SiH3Cl* → SiH2Cl* + H* step on Co/Si-terminated CoSi(100) carrying 1.3 preadsorbed N,N'-diisopropylacetamidinate (iPr-amd) ligands per nm², 1.56 nm² cell, iPr-amd: N,N'-diisopropylacetamidinate; r2SCAN+rVV10//rev-vdW-DF2 (remark: the same calculation in rev-vdW-DF2 missed its lab check on clean surfaces' barriers; it may split as it lands; the slab's lower magnetic state isn't used); activation energy from the adsorbed reactant 0.33 eV
amorphous GaZnO_x (Ga/Zn = 1/1), O atom (neighbours Ga at 1.84 Å (which has 4 O), Zn at 1.90 Å (4 O), Zn at 1.96 Å (4 O)), no defects, quench #5, broadening = 1 eV, energy calibrated to expt. ZnO peak; LAK with a full core hole on r2SCAN geometries (remark: such values missed their lab check; a learned potential made the glass); O K-edge absorption onset at a cross section of 0.25 Mb 531.99 eV; center of gravity of the O K-edge absorption from 528 to 548 eV 538.52 eV; O K-edge XAS peak position (1st of 3 peaks) 535.6 eV; energy of the 2nd of 3 maxima in the oxygen K-edge X-ray absorption spectrum 537.4 eV; O K-edge XANES peak position (peak 3 of 3) 546.9 eV
the product complex of the gas-phase protolysis MoCp2Cl2 + HI → MoCp2ClI + HCl, singlet; ωB97X-D3(BJ); r(Mo–Cl) of the scissile bond 4.33 Å; Mayer bond order for the molybdenum–chlorine bond that undergoes cleavage in the reaction 0.03; r(H–I) of the scissile bond 2.45 Å; Mayer bond order for the hydrogen–iodine bond that undergoes cleavage in the reaction 0.13; Mo–I separation for the bond created by the reaction 2.76 Å; MBO(Mo–I) for the bond formed during the reaction 0.90
the gas-phase abstraction SiH(N(CH3)2)3 + H → SiH(N(CH2)(CH3))(N(CH3)2)2 + H2; transition-state theory with Eckart tunneling on ωB97M-V//ωB97X-D3(BJ); base-10 logarithm of the limiting high-pressure rate constant k_∞ in cm³ molecule⁻¹ s⁻¹ at 100 °C -12.2; base-10 logarithm of the limiting high-pressure rate constant k_∞ in cm³ molecule⁻¹ s⁻¹ at 200 °C -11.9; base-10 logarithm of the limiting high-pressure rate constant k_∞ in cm³ molecule⁻¹ s⁻¹ at 300 °C -11.6; base-10 logarithm of the limiting high-pressure rate constant k_∞ in cm³ molecule⁻¹ s⁻¹ at 400 °C -11.3
4H-SiC (P63mc), vacancy of Si next to interstitial F, 4H polytype, charge -3, on the Si site with 4 C at 1.88 to 1.89 Å, atom: C with 1 F at 1.42 Å and 3 Si at 1.86 to 1.89 Å, 1.4 Å from the defect; PBEsol ΔSCF on r2SCAN geometries (remark: such values missed their lab check); C 1s core-level shift relative to the same site in the perfect crystal 0.50 eV; ΔE_B(C 1s) relative to the perfect-crystal C site average 0.48 eV
luzonite Ga3AlAs4 (P-43m), Au on Al's site, an ordered alloy; r2SCAN with HSE06 band edges (remark: spin-orbit coupling matters here, and is left out; less sure for a partly filled d or f shell); transition level ε(2-/-) measured from the VBM 0.87 eV; transition level ε(2-/-) measured down from the CBM 0.81 eV
uncovered alpha-Al2O3(0001) surface, one impact of a neutral 25 eV Ar atom, incident along the normal, on a line that passes 0.74 Å from O 0.1 Å below the top and 1.36 Å from Al at the top, slab at 0 K, depths below the host's highest atom, negative above it; r2SCAN molecular dynamics (remark: the total energy wasn't well conserved; one trajectory, not a mean); slab kinetic energy at 72 fs 7.55 eV; slab kinetic energy at 90.6 fs 8.51 eV; slab kinetic energy at 109.1 fs 11.74 eV; slab kinetic energy at 126.5 fs 10.73 eV; slab kinetic energy at 142.9 fs 9.83 eV; slab kinetic energy at 185.5 fs 7.36 eV
amorphous InZnO_x (In/Zn = 2/1), 13 O atoms (those within 4 Å of the defect) at an O vacancy (charge +2; the missing O was bonded to 3 In and 1 Zn; nearest metals In at 2.3 Å, Zn at 2.4 Å, In at 2.7 Å, In at 2.8 Å and In at 3.0 Å); DFT (r2SCAN) (remark: not checked against measurements; a learned potential made the glass; includes a lasting rearrangement of the glass; without the cell's charged background, about 0.2 eV higher per unit of positive charge); mean O 1s ΔBE (initial state, same atoms, defective minus defect-free) 0.41 eV
melt-quenched amorphous InGaZnO4 (quench rate 270 K/ps), Zn atom (bonded to 4 O; 3.86 Å from the defect) at an O vacancy holding one H (charge -1; as H on metal; the missing O was bonded to 1 In, 1 Ga and 2 Zn; nearest metals Ga at 1.7 Å, Zn at 1.9 Å, In at 2.1 Å, Zn at 2.2 Å and Zn at 3.4 Å); HSE06 on r2SCAN geometries (remark: such values missed their lab check; a learned potential made the glass; metals trap two of the electrons, and in HSE06 such forms are almost never as stable as charge +1); ⁶⁷Zn quadrupolar coupling constant C_Q 26.0 MHz
germanium nitride (No. 176), structure type β-Si3N4, tensile axis ∥ [10-10], other σ_ij = 0; DFT-PBEsol; tensile stress (true) at 1% extension 2.10 GPa; tensile stress (true) at 2.5% extension 5.43 GPa; tensile stress (true) at 5% extension 11.1 GPa; tensile stress (true) at 7.5% extension 16.8 GPa; tensile stress (true) at 10% extension 22.4 GPa; tensile stress (true) at 12.5% extension 27.7 GPa
wurtzite gallium nitride, defect pair of magnesium incorporated on the gallium sublattice and zinc incorporated on the gallium sublattice, global-minimum configuration found for each charge state; DD-r2SCAN (remark: not checked against measurements); minimum principal component of the elastic dipole tensor, charge state -1, Fermi level at the valence band maximum (positive for expansion) 2.0 eV; elastic dipole P_mid (intermediate eigenvalue, positive for outward expansion of the crystal), charge -1, E_F = VBM 8.1 eV; highest principal component of the elastic dipole tensor, P_max (charge state -1, Fermi level at the valence band maximum, positive for expansion of the host) 10.2 eV
amorphous GaZnO_x (Ga/Zn = 1/2), Zn atom (bonded to 4 O at 1.92 to 2.05 Å), defect-free quenched configuration #3; r2SCAN with semicore states (remark: such values missed their lab check; a learned potential made the glass); ⁶⁷Zn quadrupolar coupling constant C_Q 25.3 MHz